DFT results

1. NbN (niobium nitride) (I4_1md, No. 109), (110) surface, 7.2 Å thick layer: PET-OMat-S (machine-learned potential) surface energy σ 2.57 J/m^2
2. (010)-oriented ordered Zr0.5Ti0.5Si surface (Pmc2_1, No. 26), 5.1 Å thick layer: SevenNet-l3i5 (machine-learned potential) surface energy σ 1.96 J/m^2
3. K2PtF6 (potassium hexafluoroplatinate(IV)) (P-3m1, No. 164), (10-10) surface, 5.1 Å thick layer: PET-MAD-S 1.6 (machine-learned potential) surface energy σ 0.30 J/m^2
4. (11-20)-oriented ordered ZnS0.5Se0.5 surface (P3m1, No. 156), 7.9 Å thick layer: LDA surface energy σ 0.51 J/m^2
5. (11-20)-oriented AlBN2 surface (P3m1, No. 156), 7.1 Å thick layer: PET-OMAD-S (machine-learned potential) surface energy σ 1.09 J/m^2
6. (111)-oriented cubic rubidium hexaiodoplatinate surface, 12.9 Å thick layer: LDA (remark: doubtful: it includes the strain energy of another functional's geometry) surface energy σ 0.13 J/m^2
7. (100)-oriented Al2As3In surface (I-4m2, No. 119), 8.2 Å thick layer: PET-OMat-S (machine-learned potential) surface energy σ 0.60 J/m^2
8. rock-salt YSb (Fm-3m), (001) surface, 15.5 Å film: GGA-PBE surface energy σ 0.53 J/m^2
9. TlGaPAs (P3m1), (11-20) surface, 6.1 Å film: GGA-PBEsol surface energy σ 0.42 J/m^2
10. (001)-oriented BrKO4 surface (I4_1/a, No. 88), 6.5 Å thick layer: RPBE (remark: doubtful: it includes the strain energy of another functional's geometry) surface energy σ 0.07 J/m^2
11. (100)-oriented GeTeZr surface (P4/nmm, No. 129), 15.5 Å thick layer: GGA-PBEsol surface energy σ 1.35 J/m^2
12. (11-20)-oriented PbSb2O6-type strontium metaantimonate surface, 8.1 Å thick layer: GGA-PBE surface energy σ 1.11 J/m^2
13. chalcopyrite MgSiAs2 (I-42d), (110) surface, 4.2 Å film: r²SCAN (remark: doubtful: it includes the strain energy of another functional's geometry) surface energy σ 0.64 J/m^2
14. (110)-oriented AlMn3Zn2 surface (P4/mmm, No. 123), 3.9 Å thick layer: MACE-MPA-0 (machine-learned potential) surface energy σ 1.63 J/m^2
15. (11-20)-oriented AuGaTe2 surface (P3m1, No. 156), 6.6 Å thick layer: optB88-vdW (remark: doubtful: it includes the strain energy of another functional's geometry) surface energy σ 0.16 J/m^2
16. (11-20)-oriented CoCuSi4 surface (R-3m, No. 166), 7.7 Å thick layer: GGA-PBEsol surface energy σ 1.32 J/m^2
17. Ge2N2O (Cmc21), (110) surface, 14.8 Å film: PET-OMat-S (machine-learned potential) surface energy σ 1.31 J/m^2
18. (100)-oriented monoclinic cobalt monogermanide surface (C2/m, No. 12), 11.4 Å thick layer: SevenNet-l3i5 (machine-learned potential) surface energy σ 1.60 J/m^2
19. half-Heusler LuPtBi (F-43m), (110) surface, 11.5 Å film: PET-OMat-S (machine-learned potential) surface energy σ 0.93 J/m^2
20. (110)-oriented CoGeNiSi surface (P4mm, No. 99), 6.6 Å thick layer: optB88-vdW (remark: doubtful: it includes the strain energy of another functional's geometry) surface energy σ 1.10 J/m^2
21. SnO2 (P42/nmc), (100) surface, 10.8 Å film: GGA-PBE surface energy σ 0.83 J/m^2
22. D019 WCo3 (P63/mmc), (0001) surface, 8.2 Å film: GGA-PBE surface energy σ 2.74 J/m^2
23. (111)-oriented cesium tin(IV) iodide double perovskite surface, 7.0 Å thick layer: PET-MAD-S 1.6 (machine-learned potential) surface energy σ 0.07 J/m^2
24. Gd2O3 (gadolinium oxide) (R-3c, No. 167), (0001) surface, 7.5 Å thick layer: GGA-PBEsol surface energy σ 1.36 J/m^2